We ran r²SCAN+rVV10 shifted to the HSE06 gap on Hg3S2 in Fdd2, orthorhombic and found that its refractive index at long wavelengths is 2.81, its electronic permittivity is 7.92, its refractive index at 589 nm is 3.26, its birefringence at long wavelengths is 0.221, its birefringence at 589 nm is 0.403 and its onset of direct absorption at 1 per μm is 2.18 eV.
We ran r²SCAN shifted to the HSE06 gap on SrRhF5 in P21/c and found that its refractive index at long wavelengths is 1.67, its electronic permittivity is 2.77, its refractive index at 589 nm is 1.69, its birefringence at long wavelengths is 0.057, its birefringence at 589 nm is 0.068 and its Abbe number is 31.
We ran r²SCAN+U+rVV10 shifted to the HSE06 gap on MnCl2·2H2O in C2/m and found that its refractive index at long wavelengths is 1.66, its electronic permittivity is 2.77, its refractive index at 589 nm is 1.68, its birefringence at long wavelengths is 0.085, its birefringence at 589 nm is 0.091 and its Abbe number is 48. In the lab, it shows a refractive index of 1.664 (at 589 nm, greatest principal value, 298 K).
When UCs2Sb2S6 in C2/m, monoclinic is calculated with r²SCAN+rVV10 shifted to the HSE06 gap, the refractive index at long wavelengths is 2.38, the electronic permittivity is 5.67, the refractive index at 589 nm is 3.00, the birefringence at long wavelengths is 0.171, the birefringence at 589 nm is 0.859 and the onset of direct absorption at 1 per μm is 2.01 eV.
We ran r²SCAN shifted to the HSE06 gap on CaSnS2O8 in P-3m1, trigonal and found that its refractive index at long wavelengths is 1.73, its electronic permittivity is 3.00, its refractive index at 589 nm is 1.76, its birefringence at long wavelengths is 0.060, its birefringence at 589 nm is 0.058 and its Abbe number is 32.
We ran r²SCAN shifted to the HSE06 gap on ErRbO2 in R-3m, rhombohedral and found that its refractive index at long wavelengths is 1.82, its electronic permittivity is 3.32, its refractive index at 589 nm is 1.85, its birefringence at long wavelengths is 0.057, its birefringence at 589 nm is 0.060 and its Abbe number is 44.
We ran r²SCAN+U shifted to the HSE06 gap on W2AlMnO8 in Pc, monoclinic and found that its refractive index at long wavelengths is 2.44, its electronic permittivity is 5.93, its refractive index at 589 nm is 2.56, its birefringence at long wavelengths is 0.098, its birefringence at 589 nm is 0.233 and its onset of direct absorption at 1 per μm is 1.57 eV.
We ran r²SCAN+rVV10 shifted to the HSE06 gap on TaO2I in Cmcm, orthorhombic and found that its refractive index at long wavelengths is 2.46, its electronic permittivity is 6.03, its refractive index at 589 nm is 2.93, its birefringence at long wavelengths is 0.010, its birefringence at 589 nm is 0.294 and its onset of direct absorption at 1 per μm is 2.02 eV.
We ran r²SCAN+rVV10 shifted to the HSE06 gap on Ti2K6OS6 in P21/c, monoclinic and found that its refractive index at long wavelengths is 1.93, its electronic permittivity is 3.73, its refractive index at 589 nm is 2.02, its birefringence at long wavelengths is 0.067, its birefringence at 589 nm is 0.085 and its Abbe number is 13.
We ran r²SCAN shifted to the HSE06 gap on NpLaN3 in Imma, orthorhombic and found that its refractive index at long wavelengths is 3.17, its electronic permittivity is 10.0, its refractive index at 589 nm is 3.71, its birefringence at long wavelengths is 0.080, its birefringence at 589 nm is 0.098 and its onset of direct absorption at 1 per μm is 2.29 eV.
We ran r²SCAN+U+rVV10 shifted to the HSE06 gap on TlFeCl3 (thallium iron trichloride) in C2/c, monoclinic and found that its refractive index at long wavelengths is 2.00, its electronic permittivity is 3.99, its refractive index at 589 nm is 2.05, its birefringence at long wavelengths is 0.028, its birefringence at 589 nm is 0.032 and its Abbe number is 25.
When Tl2RbF3 in Pmc21, orthorhombic is calculated with r²SCAN+rVV10 shifted to the HSE06 gap, the refractive index at long wavelengths is 1.98, the electronic permittivity is 3.90, the refractive index at 589 nm is 2.07, the birefringence at long wavelengths is 0.079, the birefringence at 589 nm is 0.099 and the Abbe number is 14.
We ran r²SCAN shifted to the HSE06 gap+SOC on BiAgP2Se6 in R-3, rhombohedral and found that its refractive index at long wavelengths is 3.17, its electronic permittivity is 10.1, its refractive index at 589 nm is 4.07, its birefringence at long wavelengths is 0.454, its birefringence at 589 nm is 0.987 and its onset of direct absorption at 1 per μm is 1.70 eV.
When InVF3 in Pm-3m is calculated with r²SCAN+U shifted to the HSE06 gap, the refractive index at long wavelengths is 1.91, the electronic permittivity is 3.63, the refractive index at 589 nm is 1.97, the onset of direct absorption at 1 per μm is 3.32 eV, the calculated onset above band gap is 1.04 eV and the onset of direct absorption at 10 per μm is 4.41 eV.
When V2MnO4 in P21/c, monoclinic is calculated with r²SCAN+U shifted to the HSE06 gap, the refractive index at long wavelengths is 2.25, the electronic permittivity is 5.07, the refractive index at 589 nm is 2.36, the birefringence at long wavelengths is 0.130, the birefringence at 589 nm is 0.176 and the onset of direct absorption at 1 per μm is 2.71 eV.
When IrClF4 in P21, monoclinic is calculated with r²SCAN+rVV10 shifted to the HSE06 gap, the refractive index at long wavelengths is 2.04, the electronic permittivity is 4.15, the refractive index at 589 nm is 2.12, the birefringence at long wavelengths is 0.216, the birefringence at 589 nm is 0.252 and the onset of direct absorption at 1 per μm is 1.64 eV.